| compound | space group | system | functional | remark | ²⁷Al quadrupolar coupling constant [MHz] | integrated spin magnetization in the atom's Voronoi volume [electrons] |
|---|---|---|---|---|---|---|
| 2H-aluminium nitride | - | Ir_{Al} center, charge 0, spin 1, about C3v symmetry, nucleus: Al with 4 N at 1.85 to 1.89 Å, 3.16 Å from the atom with the most spin, mean of 6 alike | r2SCAN on HSE06 geometries | - | -2.81 | 0.019 |
| α-Al2O3 | R-3c | Ca on Al's site, charge +2, spin 3/2, about C3 symmetry, nucleus: Al with 6 O at 1.82 to 1.99 Å, 3.25 Å from the atom with the most spin, mean of 3 alike | PBEsol on HSE06 geometries | the ground state is unsure | 2.80 | -0.001 |